Calculated properties

| crystal | symmetry | system | method | remark | result | observed |
|---|---|---|---|---|---|---|
| PtPd$_{2}$Y$_{3}$Li$_{3}$Si$_{3}$ | Cc, no. 9 | - | DFT-PBEsol | - | ΔH$_{f}$ -0.8 eV per atom | - |
| GaAl6NAs6 | Cm | +2.4% uniaxial strain along [100], other dimensions held | LMBJ | - | calculated lowest direct bandgap 0.973 eV | - |
| RhIn3 | P42/mnm | at 8 GPa | PET-OMat-S (machine-learned potential) | - | V/N 21 Å³/atom | - |
| C6H6F8O6 | C2/c | at 4 GPa | HSE06+D3(BJ) | - | calculated band gap 6.5 eV | - |
| Ni$_{2}$Rh$_{5}$ | I4/mmm, no. 139 | - | DFT-PBEsol | - | average DOS within approximately ±0.2 eV of the Fermi level 1.567 states/eV per atom; spin polarisation near the Fermi level -10.76 %; maximum spin magnetic moment on a single atom 0.325 μ_B | - |
| Pd$_{6}$MnHf | P4/mmm, no. 123 | - | DFT-r2SCAN | - | average DOS within approximately ±0.2 eV of the Fermi level 0.636 states/eV per atom; spin polarisation near the Fermi level -4.09 %; maximum spin magnetic moment on a single atom 4.331 μ_B; orbital magnetic moment μ$_{L}$ of the most magnetic species 0.009 μ_B | - |
| InBiSe$_{3}$ | R3m, no. 160 | - | rVV10 | - | ΔH$_{f}$ -0.4 eV per atom | - |
| LiZn2ScO4 | Ama2 | - | MACE-MPA-0 (machine-learned potential) | - | aggregate shear-wave velocity V$_{S}$ 3.152 km/s; Debye temperature Θ$_{D}$ from the average sound velocity 453.8 K | - |
| Mg2Cd3InCu2 | C222 | - | MS-B86bl | - | calculated band gap 0.0 eV | - |
| Zn$_{2}$NiO$_{4}$ | Imma, no. 74 | -1.5% biaxial strain in the (010) plane | DFT-PBEsol | doubtful: the average over energy may be far from the value at the Fermi level itself, and can even change the other way | average DOS within approximately ±0.4 eV of the Fermi level 0.377 states/eV per atom | - |
| Nb$_{2}$W$_{2}$C$_{3}$ | C2/m, no. 12 | - | SCAN | - | average DOS within approximately ±0.2 eV of the Fermi level 0.395 states/eV per atom | - |
| Zn$_{7}$PbO$_{8}$ | P3m1, no. 156 | +1.5% biaxial strain in the (0001) plane | DFT-r2SCAN | - | m$_{e}$* 0.59 m₀ | - |
| full-Heusler Co$_{2}$MnSi | - | - | DFT-HSE06 | - | net magnetic moment μ 1.3 μ_B/atom | saturation moment per atom 1.27 μB (full-Heusler, bulk) |
| Cu$_{2}$MgCaP$_{2}$ | P$\bar{3}$m1, no. 164 | - | r2SCAN+D3(BJ) | doubtful: it includes the strain energy of another functional's geometry | ΔH$_{f}$ -0.8 eV per atom | - |
| GaAlAg$_{6}$Sr$_{4}$ | Fmm2, no. 42 | - | HISS | - | average DOS within approximately ±0.4 eV of the Fermi level 0.477 states/eV per atom | - |
| PbCuLa | P6$_{3}$mc, no. 186 | +0.75% biaxial strain in the (10-10) plane | PET-OMAD-S (machine-learned potential) | - | strain energy 0.776 meV per atom; mean biaxial stress (tension positive) 0.691 GPa | - |
| Pd2B | Pnnm | +2.25% biaxial strain in the (001) plane | DFT-PBEsol | - | calculated band gap 0.0 eV | - |
| CrCl$_{3}$ | Pm$\bar{3}$m, no. 221 | - | DFT-PBEsol | - | crystallographic density D$_{x}$ 3.494 g cm⁻³; mean NN distance 2.985 angstrom; a-axis lattice constant 4.222 angstrom; Cl-site bond length averaged over the 12 nearest neighbours 2.985 angstrom | CrCl3 (hexagonal): density 2.87 g/cm³ (298 K) |
| ordered In<sub>0.5</sub>Al<sub>0.25</sub>Ga<sub>0.25</sub>Se | P1 | biaxially strained by -1.6% in the (010) plane | PET-OMAD-S (machine-learned potential) | - | strain energy 2.310 meV per atom; mean biaxial stress (tension positive) -0.905 GPa | - |
| Y4Hf3 | I4/mmm | +2% biaxial strain in the (001) plane | PET-OMat-S (machine-learned potential) | - | strain energy 3.976 meV per atom; mean biaxial stress (tension positive) 1.111 GPa | - |
| MgSnO2 | I4mm | - | MACE-MPA-0+D3(BJ) (machine-learned potential) | - | bulk modulus B 79 GPa | - |
| Fe2WCSn | P4/mmm | - | PBEsol+DMFT | - | largest persistent d-electron local moment in the paramagnet 1.491 μ_B; instantaneous d-shell moment (maximum over sites) 2.132 μ_B; quasiparticle mass renormalisation 4.030 | - |
| Nb$_{2}$CaKO$_{6}$ | Cmmm, no. 65 | +1.5% shear strain between [010] and [001] | DFT-PBEsol | - | average DOS within approximately ±0.2 eV of the Fermi level 0.175 states/eV per atom; strain energy 0.669 meV per atom; shear stress 1.143 GPa | - |
| AgAu$_{5}$Sb | P4/mmm, no. 123 | -3% biaxial strain in the (100) plane | PET-OMat-S (machine-learned potential) | - | V/N 20 Å³/atom | - |
| Sn$_{4}$SSe$_{3}$ | C2/m, no. 12 | -1.6% uniaxial strain along [001] | PET-MAD-S 1.6 (machine-learned potential) | - | V/N 27 Å³/atom | - |
| In$_{5}$Pd | P4/mmm, no. 123 | -1.5% uniaxial strain along [110] | DFT-HSE06 | - | average DOS within approximately ±0.2 eV of the Fermi level 0.343 states/eV per atom | - |
| C8H10N2 | P21/c | at 6 GPa | optB88-vdW | - | m$_{e}$* 1.39 m₀ | - |
| SnCdPbS$_{3}$ | P3m1, no. 156 | - | DFT-PBEsol | - | ΔH$_{f}$ -0.5 eV per atom | - |
| HgBa$_{2}$P$_{2}$ | Cmc2$_{1}$, no. 36 | - | PET-OMAD-S (machine-learned potential) | - | ΔH$_{f}$ -0.8 eV per atom | - |
| Fe10CoNi | P-1 | - | PET-OMat-S (machine-learned potential) | - | ΔH$_{f}$ 0.0 eV per atom | - |
| Ga$_{4}$NiCo$_{2}$Y | R$\bar{3}$m, no. 166 | - | WC | - | average DOS within approximately ±0.2 eV of the Fermi level 0.571 states/eV per atom | - |
| GaAlZn$_{8}$ | C2/m, no. 12 | - | DFT-PBEsol | - | average DOS within approximately ±0.2 eV of the Fermi level 0.291 states/eV per atom | - |